Computed values

Formula & Space group & System & Method & Remark & E$_{surf}$ [J m⁻²] & experimental value \\
\hline
In$_2$PAs & I-42d & (110) face, 17.2 Å film & DFT-r2SCAN & - & 0.65 & - \\
delafossite PtCoO$_2$ & - & (11-20) face, 7.0 Å film & PET-OMat-S (machine-learned potential) & - & 1.33 & - \\
fcc Ag & - & (001) face, 12.0 Å film & DFT-PBEsol & doubtful: it includes the strain energy of another functional's geometry & 1.09 & Ag (Fm-3m): mean surface energy 1.1 J/m² (at the melting point) \\
cubic GeTe & - & (100) face, 12.0 Å film & DFT-PBE & doubtful: it includes the strain energy of another functional's geometry & 0.10 & - \\